Simulation summary

Formula; Case; Functional; Remark; Result
hydroxylated bixbyite In2O3(111), with 3.4 bridging OH per nm²; reaction O-H* + InMe2(OiPr) → O-InMe(OiPr)* + CH4 (first ligand exchange), 1.78 nm² cell; HSE06-D3(BJ)//r²SCAN+rVV10; r2SCAN+rVV10 missed its lab check on barriers; "activation barrier (from the adsorbed state) 1.61 eV; transition-state energy (relative to the separated reactants) -1.20 eV; reverse barrier (from the adsorbed products) 1.41 eV"
OH/NH-terminated β-Si3N4(0001) (6.0 OH/nm², 6.0 NH/nm²); "etch step (*N)Si(OH)3 + H2O(g) → *NH + Si(OH)4(g) (H2O breaking the last Si-N back bond, with a neighbouring group of the surface as the proton's relay; once the site has reacted with 2 H2O), 1.50 nm² slab model"; r²SCAN+rVV10; "this method missed its lab check on barriers; the reference surface relaxed to a lower form; the surface is metastable, as it has a lower form"; "activation barrier (from the adsorbed state) 1.73 eV; transition-state energy (relative to the separated reactants) 1.05 eV; reverse barrier (from the adsorbed products) 1.83 eV"
otherwise hydrogen-terminated Si(001) 2x1 surface with non-rebonded SB-type steps; "reaction SiCl3* + H* → SiCl2* + HCl(g) (elimination from an adsorbed fragment; the group's Cl leaves with the other site's H) at two neighbouring atoms of a step's edge (Si-SiCl3 and Si-H), lateral cell area of 4.73 nm²"; HSE06-D3(BJ)//r²SCAN+rVV10; "not checked against measurements; a lower path may exist"; activation barrier 3.23 eV
α-cristobalite SiO2(101) with 4.9 single silanols per nm²; etch step (*CH2)SiF3 + HCl(g) → *CH3 + SiClF3(g) (HCl breaking the last Si-C back bond), 1.63 nm² cell; r²SCAN+rVV10; this method missed its lab check on barriers; "activation barrier (from the adsorbed state) 2.03 eV; transition-state energy (relative to the separated reactants) 1.59 eV; reverse barrier (from the adsorbed products) 2.32 eV"
amorphous HfOF2 (a-HfOF2); ligand transfer F* + Si(CH3)4 → CH3* + SiF(CH3)3, which hands CH3 to a top Hf atom (originally bonded to 6 F), A = 1.39 nm² per surface cell; ωB97M-V//r²SCAN+rVV10; "r2SCAN+rVV10 missed its lab check on barriers; a higher saddle may lie on the way; one site of one small amorphous model; the barrier may be largely the molecule's release from another site"; "activation barrier (from the adsorbed state) 2.03 eV; transition-state energy (relative to the separated reactants) 1.17 eV; reverse barrier (from the adsorbed products) 1.26 eV; overall barrier (largest rise from any state to a later one, desorption included) 2.03 eV"
otherwise hydrogen-covered germanium (001)-(2×1) surface; "reaction SiH2CH3* + H* → SiH2* + CH4(g) (elimination from an adsorbed fragment; the group's CH3 leaves with the other site's H) at neighbouring atoms of two dimers in one row (Ge-SiH2CH3 and Ge-H), lateral cell area of 2.56 nm²"; HSE06-D3(BJ)//r²SCAN+rVV10; "not checked against measurements; a lower path may exist; a spin crossing wasn't calculated; a state with two lone dangling bonds may have a lower, spin-polarized form"; activation barrier 2.46 eV
hydroxylated rutile SnO2(110) with 4.7 terminal and 4.7 bridging OH groups per nm²; reaction O-H* + Ti(NMe2)4 → O-Ti(NMe2)3* + HNMe2 (first ligand exchange), lateral cell area of 1.29 nm²; r²SCAN+rVV10; "this method missed its lab check on barriers; no saddle was found; sensitive to the slab's thickness; the barrier from the intact adsorbed state is unknown"; activation barrier (from the start of the path) 0.00 eV
hydroxylated m-ZrO2(001) (7.5 bridging OH nm⁻²); "reaction O-Zr(NMe2)3* + H2O → O-Zr(NMe2)2(OH)* + HNMe2 (co-reactant's ligand exchange; following O-H* + Zr(NMe2)4 → O-Zr(NMe2)3* + HNMe2; the grafted Zr is bonded to two O and one OH of the surface), lateral cell size 1.07 nm²"; r²SCAN+rVV10; "this method missed its lab check on barriers; a higher saddle may lie on the way; a lower path may exist; the barrier may be largely the molecule's release from another site"; "activation barrier (from the adsorbed state) 0.66 eV; transition-state energy (relative to the separated reactants) -0.33 eV; reverse barrier (from the adsorbed products) 1.14 eV"
otherwise H-covered Ge(001)-2×1; reaction CH3* + H* → CH4(g) (recombinative desorption) at the two atoms of one dimer (Ge-CH3 and Sn-H), 2.56 nm² cell; HSE06-D3(BJ)//r²SCAN+rVV10; "r2SCAN+rVV10 missed its lab check on barriers; the surface rearranged as it relaxed"; "activation barrier 2.10 eV; reverse barrier (from the adsorbed products) 1.65 eV"
TeO2 in non-crystalline form; reaction Te-O + NH3 → Te-NH2 + H-O of one molecule with one Te-O bond, at a typical Te–O–Te linkage of 123°, breaking bond 2.03 Å, target Te bonded to 4 O, leaving O to 2 Te; r²SCAN on r²SCAN+rVV10 geometries; "barely checked against measurements; a learned potential made the glass; other bonds change too; probably about 0.2 eV too low, to judge by coupled cluster on molecules; includes the molecule's move from another atom, where it may react more easily; the attacked bond doesn't fully break"; activation barrier (from the molecule's lowest state beside the bond) 2.40 eV
otherwise clean Si0.5Ge0.5(001)(2×1) of an unrelaxed epilayer lattice-locked to silicon, −2.0% biaxial strain; "reaction OH* → O* + H* (decomposition of an adsorbed fragment; the group's H moves to a surface Si atom that is two bonds from its site, and its O atom bonds to a surface Ge atom that is bonded to its site) at the two atoms of one dimer (Si-OH and Si-H), lateral cell area of 2.36 nm²"; RPBE//r²SCAN+rVV10; "r2SCAN+rVV10 missed its lab check on barriers; one random arrangement of the alloy"; "activation barrier 1.44 eV; reverse barrier 1.03 eV"
adsorbate-free Ru(0001); "reaction TiCl3* → TiCl2* + Cl* (further dissociation; following TiCl4 → TiCl3* + Cl*; the grafted Ti is bonded to three Ru of the surface), lateral cell area of 1.01 nm²"; rev-vdW-DF2//r²SCAN+rVV10; "not checked against measurements; a higher saddle may lie on the way; the forward barrier counts from a state in which a bond has already changed; the saddle covers only a later part of the step; the starting surface has a lower form"; activation barrier (from the start of the path) 0.12 eV
amorphous InGaZnO4 with an areal OH density of 6.9 groups/nm²; "reaction O-H* + O-Ta(NtBu)(NEt2)2* → (O)2Ta(NtBu)(NEt2)* + HNEt2 (later ligand exchange; following O-H* + Ta(NtBu)(NEt2)3 → O-Ta(NtBu)(NEt2)2* + HNEt2; the grafted Ta is bonded to two O of the surface), lateral cell area of 1.16 nm²"; rev-vdW-DF2//r²SCAN+rVV10; "r2SCAN+rVV10 missed its lab check on barriers; a higher saddle may lie on the way; a lower path may exist; one patch of a glass that a learned potential made"; "activation barrier 0.88 eV; reverse barrier (from the adsorbed products) 0.12 eV; overall barrier (largest rise from any state to a later one, desorption included) 1.14 eV"
clean (110) face of GaAs; "reaction AsH3(g) → AsH2* + H* (dissociative adsorption; AsH2 goes to the Ga atom and H to the N atom) at two bonded surface atoms (bare Ga and bare N), lateral cell area of 1.35 nm²"; rev-vdW-DF2//r²SCAN+rVV10; r2SCAN+rVV10 missed its lab check on barriers; "activation barrier (from the adsorbed state) 0.80 eV; transition-state energy (relative to the separated reactants) 0.27 eV; reverse barrier 1.91 eV"
InSb (110) surface, otherwise clean; reaction H* + H* → H2(g) (recombinative desorption) at two bonded surface atoms (In-H and Sb-H), lateral cell area of 1.80 nm²; ωB97M-V//r²SCAN+rVV10; r2SCAN+rVV10 missed its lab check on barriers; "activation barrier 1.46 eV; reverse barrier (from the adsorbed products) 1.74 eV"
adsorbate-free zinc-blende ZnS(110) surface; etch step CH3F(g) → CH3 (on 1 S) + F (on 1 Zn) (CH3F breaking its C-F bond), A = 1.22 nm² per surface cell; ωB97M-V//r²SCAN+rVV10; not checked against measurements; "activation barrier (from the adsorbed state) 1.35 eV; transition-state energy (relative to the separated reactants) 0.87 eV; reverse barrier 1.19 eV; overall barrier (largest rise from any state to a later one) 1.35 eV"
bare Ir(111); reaction O2 → O* + O* (dissociative adsorption), 1.02 nm² cell; rev-vdW-DF2//r²SCAN+rVV10; r2SCAN+rVV10 missed its lab check on barriers; "activation barrier (from the adsorbed state) 0.10 eV; transition-state energy (relative to the separated reactants) -1.33 eV"
pristine GaN(10-10); "etch step *NH2 + *NH → *N + NH3(g) (NH3 forming from NH2 and a neighbouring NH; once the site has reacted with 3 HBr), 0.99 nm² slab model"; RPBE//r²SCAN+rVV10; "not checked against measurements; the initial surface may have a lower form"; "activation barrier 2.94 eV; reverse barrier (from the adsorbed products) 0.60 eV"
adsorbate-free Co(0001); "reaction OMe* → O* + CH3* (ligand's decomposition on a metal; following MeOH → OMe* + H), lateral cell area of 0.84 nm²"; r²SCAN+rVV10; not checked against measurements; "activation barrier 1.57 eV; reverse barrier 1.80 eV"
InAs (110) surface, otherwise clean; reaction Cl* + H* → HCl(g) (recombinative desorption) at two bonded surface atoms (In-Cl and As-H), lateral cell area of 1.57 nm²; HSE06-D3(BJ)//r²SCAN+rVV10; r2SCAN+rVV10 missed its lab check on barriers; "activation barrier 1.29 eV; reverse barrier (from the adsorbed products) 0.40 eV"
amorphous SiBCN with 8 at.% H (Si28B24N54C8H10 model); reaction Si-C + CH3OH → Si-OCH3 + H-C of one molecule with one Si-C bond, reaction at the bond whose TS lies lowest of those examined; PBE0-D3(BJ) on r²SCAN+rVV10 geometries; "barely checked against measurements; the glass is a bond-switching model; this glass's gap and easiest reactions may be those of defects; probably about 0.2 eV too low, to judge by coupled cluster on molecules; the molecule may have easier ways to react; the attacked bond doesn't fully break"; activation barrier (from the molecule's lowest state beside the bond) 0.81 eV
Hf2Si2O5N2 in non-crystalline form; reaction Hf-O + HCl → Hf-Cl + H-O of one molecule with one Hf-O bond, reaction at the bond whose TS lies lowest of those examined; r²SCAN on r²SCAN+rVV10 geometries; "barely checked against measurements; a learned potential made the glass; probably about 0.2 eV too low, to judge by coupled cluster on molecules; the search is unsure in glasses with a metal; the molecule may have easier ways to react; the attacked bond doesn't fully break"; activation barrier (from the molecule's lowest state beside the bond) 0.08 eV
bare monoclinic HfO2(-111); reaction ZnEt2 → ZnEt* + Et* (dissociative adsorption), 1.31 nm² cell; HSE06-D3(BJ)//r²SCAN+rVV10; "r2SCAN+rVV10 missed its lab check on barriers; a higher saddle may lie on the way; a lower path may exist"; "activation barrier (from the adsorbed state) 0.64 eV; transition-state energy (relative to the separated reactants) -1.03 eV; reverse barrier 0.12 eV; overall barrier (largest rise from any state to a later one) 0.64 eV"
otherwise adsorbate-free GaP(001)-2×4 with cation–anion mixed dimers; "reaction AsH2C(CH3)3(g) + CH3* → AsHC(CH3)3* + CH4(g) (exchange with a surface group; the molecule's H atom bonds to the surface group's C atom, and the rest of the molecule stays on the surface) at a surface Ga atom, an adjacent P capped with H, A_cell = 2.36 nm²"; rev-vdW-DF2//r²SCAN+rVV10; "not checked against measurements; the barrier may be largely the molecule's release from another site"; "activation barrier (from the adsorbed state) 1.77 eV; transition-state energy (relative to the separated reactants) 0.91 eV; reverse barrier (from the adsorbed products) 2.14 eV"